Computed values

According to r2SCAN, Mg6RuZn12 (R-3) has a reflectance at a wavelength of 450 nm of 69 %, a reflectance at a wavelength of 550 nm of 72 %, a reflectance at a wavelength of 633 nm of 73 % and a reflectance at a wavelength of 650 nm of 73 %.
According to r²SCAN+rVV10, Ba1 Sb3 Zn3 (P6$_{3}$/m) has a reflectance at a wavelength of 450 nm of 44 %, a reflectance at a wavelength of 550 nm of 34 %, a reflectance at a wavelength of 633 nm of 30 % and a reflectance at a wavelength of 650 nm of 28 %.
According to r2SCAN, Ba2Pd6GaB (R-3m) has a reflectance at a wavelength of 450 nm of 49 %, a reflectance at a wavelength of 550 nm of 52 %, a reflectance at a wavelength of 633 nm of 51 % and a reflectance at a wavelength of 650 nm of 49 %.
At the r²SCAN+rVV10 level, LaPtSb (P63mc) shows a reflectance at a wavelength of 450 nm of 42 %, a reflectance at a wavelength of 550 nm of 43 %, a reflectance at a wavelength of 633 nm of 50 % and a reflectance at a wavelength of 650 nm of 50 %.
According to r2SCAN, Zr4NSe5 (C2/m) has a reflectance at a wavelength of 450 nm of 37 %, a reflectance at a wavelength of 550 nm of 47 %, a reflectance at a wavelength of 633 nm of 45 % and a reflectance at a wavelength of 650 nm of 44 %.
At the r2SCAN level, Co1 Fe1 Ta1 (Imma) shows a reflectance at a wavelength of 450 nm of 57 %, a reflectance at a wavelength of 550 nm of 57 %, a reflectance at a wavelength of 633 nm of 60 % and a reflectance at a wavelength of 650 nm of 61 %.
According to r²SCAN+rVV10, BaAu2SbAs (P21/m) has a reflectance at a wavelength of 450 nm of 42 %, a reflectance at a wavelength of 550 nm of 43 %, a reflectance at a wavelength of 633 nm of 40 % and a reflectance at a wavelength of 650 nm of 40 %.
According to r²SCAN+rVV10, Nb1 S4 Ti1 (C2/m) has a reflectance at a wavelength of 450 nm of 23 %, a reflectance at a wavelength of 550 nm of 38 %, a reflectance at a wavelength of 633 nm of 40 % and a reflectance at a wavelength of 650 nm of 40 %.